Calculated properties

[r2SCAN+D3(BJ)] SbAs3Se8 in Cm: mass per unit volume = 5.311 g/cc, average nearest-neighbor distance ⟨dNN⟩ = 2.416 Å, lattice parameter a = 15.82 Å, lattice parameter b = 3.899 Å, c-axis lattice parameter = 12.04 Å, conventional-cell β = 124.5 degrees
[DFT-r2SCAN] ordered NbPdSi0.25Ge0.75 in Pm: mass per unit volume = 9.214 g/cc, average nearest-neighbor distance ⟨dNN⟩ = 2.526 Å, lattice parameter a = 6.541 Å, lattice parameter b = 3.787 Å, c-axis lattice parameter = 7.591 Å, conventional-cell β = 90.07 degrees
[DFT-PBEsol] Au5Cu3Ni in Fmm2: mass per unit volume = 15.73 g/cc, average nearest-neighbor distance ⟨dNN⟩ = 2.654 Å, lattice parameter a = 3.674 Å, lattice parameter b = 11.94 Å, c-axis lattice parameter = 11.87 Å, average distance from Cu to its 12 nearest neighbors = 2.727 Å
[DFT-PBEsol] Cu5AgSn2Sb2 in Pm: mass per unit volume = 8.685 g/cc, average nearest-neighbor distance ⟨dNN⟩ = 2.607 Å, lattice parameter a = 5.689 Å, lattice parameter b = 4.007 Å, c-axis lattice parameter = 7.745 Å, conventional-cell β = 101.0 degrees